a-InGaZnO4 (low density, 4.75 g/cc), In atom (bonded to 5 O; to 6 O without the defect; 2.55 Å from the defect) at interstitial H (charge -1; as a hydroxyl; nearest metals In at 2.5 Å, Zn at 2.6 Å, In at 2.8 Å, Zn at 2.8 Å and Zn at 2.8 Å); r²SCAN (remark: such values missed their lab check, which had only other elements; a learned potential made the glass; metals trap two of the electrons, and in HSE06 such forms are almost never as stable as charge +1; includes a lasting rearrangement of the glass); C_Q(¹¹⁵In): -284 MHz; electric-field-gradient (EFG) asymmetry η: 0.07